rhombohedral Zr₂AsS₂ (space group R3̄m, rhombohedral), (0001)-oriented surface / r2SCAN+rVV10 / surface energy 0.2 J/m2
tetragonal Pb₅Sn₄Te₁₀ (space group P4/m, tetragonal) / r2SCAN / density 7.14 g/cm³ / energy above competing phases 54 meV/atom / cohesive energy 2.95 eV/atom / states at Fermi level 0.58 per eV per atom
ThCr2Si2-type ScCo₂Si₂, hydrogen interstitial defect / r2SCAN / binding energy of one added H atom -0.41 eV / volume that one added H atom takes up 1.8 Å³ / change of the cell's net moment with one H atom added 0.00 μB
orthorhombic LaPd (space group Cmcm, orthorhombic) / r2SCAN / net magnetic moment 0.0 μB/atom
tetragonal Y₂MgNi₂ (space group P4/mbm, tetragonal) / r2SCAN / net magnetic moment 0.0 μB/atom
orthorhombic Y₂ThTe₃ (space group Immm, orthorhombic), (001)-oriented surface / r2SCAN+rVV10 / surface energy 0.5 J/m2
hexagonal BaBe₃O₄ (space group P6₃22, hexagonal) / r2SCAN / computed band gap 4.8 eV
TiC on 2.5 nm HfO2 and 0.4 nm SiO2, oxygen plane with 3 N / LDA / threshold voltage -0.141 V / log10 of the gate leakage -3.26 A/cm² / effective work function 4.06 eV / work of separation 7.62 J/m²
Cs2Na3InO4 (space group Ibam) / r2SCAN / formation energy -1.5 eV/atom
scheelite-type BaWO4 (space group I41/a) / r2SCAN / hole self-trapping energy 0.70 eV / depth of the self-trapped hole's level 2.45 eV
ATO-type SiO2 at 340 K and 2 bar, CF4 alone / PBE-D4 / heat of adsorption 34.7 kJ/mol / barrier through the crystal 0.960 RT / log10 of the Henry constant in mmol/(g bar) 0.667
antifluorite Li₂Te, hydrogen interstitial defect / the study of a defect (r2SCAN, against HSE06's band edges) / formation energy of interstitial H⁺ at the valence-band top 0.90 eV
monoclinic SrPbGaF₇ (space group C2/m, monoclinic) / r2SCAN / net magnetic moment 0.0 μB/atom
hexagonal SmRh₆ZnAs₃ (space group P6̄m2, hexagonal) / r2SCAN / formation energy -0.7 eV/atom
monoclinic YCCl (space group C2/m, monoclinic) / r2SCAN+rVV10 / exfoliation energy 13.5 meV/Å²
orthorhombic MgInBr₃ (space group Pnma, orthorhombic) / HSE06 / computed band gap 2.8 eV
rhombohedral TlCoS₂ (space group R3̄m, rhombohedral), (0001)-oriented surface, alternate slab termination, spin-restricted / r2SCAN+rVV10 / surface energy 0.6 J/m2
Cs2MgF4 (space group I4/mmm) / r2SCAN / volume 18 Å³/atom
LiPaO3 (space group I41/amd) / r2SCAN+rVV10 / volume 11 Å³/atom
hexagonal DyPtP (space group P6̄m2, hexagonal) / r2SCAN (remark: 4f moments left out) / net magnetic moment 0.0 μB/atom
Si: silicon with 1 B and 2 Sb added, and 2 Si removed, structure d9a023 / PBEsol / energy from the start -0.16 eV
trigonal Rh₂InSn₂ (space group P3̄m1, trigonal) / r2SCAN / net magnetic moment 0.0 μB/atom
trigonal Cd₂Br₃ (space group P3̄m1, trigonal) / a fit to the RPA's screening (on r2SCAN's bands) / inverse range of the screening 1.16 Å⁻¹
hexagonal LaRh₃B₂ (space group P6/mmm, hexagonal), hydrogen interstitial defect / r2SCAN / binding energy of one added H atom -0.53 eV / volume that one added H atom takes up 3.6 Å³ / change of the cell's net moment with one H atom added 0.00 μB